{"compound": "W3SnSe4Te4", "space_group": "Pmm2", "system": "keeping the W3VSe4Te4 lattice", "method": "rVV10", "remark": "without LO-TO splitting", "highest phonon wavenumber at q = 0 (without LO–TO splitting) [cm-1]": 256}
{"compound": "CaPtPb2O6", "space_group": "Cmmm", "system": "at 2.5 GPa", "method": "HSE06", "remark": "without LO-TO splitting", "highest phonon wavenumber at q = 0 (without LO–TO splitting) [cm-1]": 671}
{"compound": "L11 PtPd", "space_group": "R-3m", "method": "PBEsol", "remark": "without LO-TO splitting", "highest phonon wavenumber at q = 0 (without LO–TO splitting) [cm-1]": 221}
{"compound": "Fr2CdH4", "space_group": "I4/mmm", "system": "[001]–[110] shear strain: +1.8%", "method": "HSE06", "remark": "without LO-TO splitting", "highest phonon wavenumber at q = 0 (without LO–TO splitting) [cm-1]": 1074}
{"compound": "BaSe3", "space_group": "Cmcm", "method": "PBEsol", "remark": "without LO-TO splitting", "highest phonon wavenumber at q = 0 (without LO–TO splitting) [cm-1]": 270}
{"compound": "RuIr2Ag", "space_group": "P3m1", "method": "MACE-MPA-0 (machine-learned potential)", "remark": "without LO-TO splitting", "highest phonon wavenumber at q = 0 (without LO–TO splitting) [cm-1]": 180}
{"compound": "Sr2NbO4", "space_group": "I4/mmm", "system": "under uniaxial strain of +2% in the [110] direction, other dimensions fixed", "method": "PBEsol", "remark": "without LO-TO splitting", "highest phonon wavenumber at q = 0 (without LO–TO splitting) [cm-1]": 599}
{"compound": "wurtzite MgTe", "system": "(0001) biaxial strain, ε = -1.5%", "method": "PBEsol", "remark": "without LO-TO splitting", "highest phonon wavenumber at q = 0 (without LO–TO splitting) [cm-1]": 270}